{"formula": "TiGeSb", "sg": "P4/nmm", "xc": "r2SCAN+rVV10", "density [g/cm3]": 7.20, "decomposition energy (negative if stable) [meV/atom]": -23, "E_coh [eV/atom]": 4.41, "total DOS at the Fermi energy [per eV per atom]": 0.40}
{"formula": "LaAg3S3", "sg": "R-3", "xc": "DFT-r2SCAN", "E_f [eV/atom]": -0.96}
{"formula": "LaYO2(O2)", "sg": "Cm", "xc": "Boltzmann equation in r2SCAN", "ratio of coherence conductivity κc to total lattice thermal conductivity κL at room temperature (BTE with the r2SCAN functional) [%]": 2.12, "κL anisotropy (max/min) at room temperature from the r²SCAN phonon BTE": 1.36, "lattice thermal conductivity along the least conductive direction at room temperature (BTE, r2SCAN) [W/(m·K)]": 6.93, "average phonon linewidth-to-frequency ratio at room temperature from the Boltzmann transport equation with r2SCAN [%]": 1.91, "direction-averaged lattice contribution to the thermal conductivity at room temperature from Boltzmann transport theory at the r2SCAN level [W/(m·K)]": 8.51}
{"formula": "BaFeF4", "sg": "Cmc21", "xc": "r2SCAN+rVV10", "E_f [eV/atom]": -3.32}
{"formula": "Nb5Ga3", "sg": "I4/mcm", "case": "(111) surface", "xc": "DFT-r2SCAN", "surface formation energy [J/m^2]": 2.29}
{"formula": "OsSbSe", "sg": "P21/c", "xc": "Boltzmann equation in r2SCAN+rVV10", "ratio of coherence conductivity κc to total lattice thermal conductivity κL at room temperature (BTE with the r2SCAN functional) [%]": 0.41, "κL anisotropy (max/min) at room temperature from the r²SCAN phonon BTE": 1.22, "lattice thermal conductivity along the least conductive direction at room temperature (BTE, r2SCAN) [W/(m·K)]": 21.15, "average phonon linewidth-to-frequency ratio at room temperature from the Boltzmann transport equation with r2SCAN [%]": 0.23, "direction-averaged lattice thermal conductivity κL at room temperature from dispersion-corrected r2SCAN [W/(m·K)]": 23.1}
{"formula": "Sr3AlN3", "sg": "P63/m", "xc": "DFT-r2SCAN", "magnetic moment [μ_B/atom]": 0.00}
{"formula": "NaCaBe2(BO3)2F", "sg": "Cc", "xc": "at 0 K, r2SCAN", "max. clamped EO coefficient rij [pm/V]": 1.14, "maximum clamped n³r/ε (ε along the applied field) [pm/V]": 0.60, "constant-strain EO figure of merit n³r in the most favorable direction [pm/V]": 4.74}
{"formula": "OII-HfO2", "measured": "HfO2 (phase not stated): band gap = 5.8 eV (approximate value)", "xc": "DD-RSH-CAM with spin-orbit coupling", "calculated band gap [eV]": 5.60}
{"formula": "LiSnAs", "sg": "P63mc", "xc": "r2SCAN+rVV10", "calculated minimum direct energy gap [eV]": 0.99}
{"formula": "Cd2Zn2SeS3", "sg": "C2", "xc": "r2SCAN+rVV10", "magnetic moment [μ_B/atom]": 0.00}
{"formula": "Tl2S5", "sg": "P212121", "xc": "r2SCAN+rVV10", "E_f [eV/atom]": -0.20}